formula & space group & case & functional & result \\
\hline
Ta3NbN4 & Imm2 & +0.5% biaxial strain in the (010) plane & rSCAN & near-Fermi-level density of states (DOS, window half-width ≈ 0.2 eV) 0.034 states/eV per atom \\
Ta$_{5}$W$_{4}$Mo & P4/mmm, tetragonal & under uniaxial strain of +1.5% in the [110] direction & TASK & near-Fermi-level density of states (DOS, window half-width ≈ 0.2 eV) 0.659 states/eV per atom \\
RbNdO$_{2}$ & R$\bar{3}$m, rhombohedral & - & PBEsol+SOC & near-Fermi-level density of states (DOS, window half-width ≈ 0.2 eV) 1.175 states/eV per atom; largest single-site spin moment (m$_{max}$) 2.801 μB; magnitude of the largest atomic orbital magnetic moment 1.631 μB \\
HfTiW$_{2}$Si$_{4}$ & Pmmm, orthorhombic & - & AM05 & near-Fermi-level density of states (DOS, window half-width ≈ 0.2 eV) 0.551 states/eV per atom \\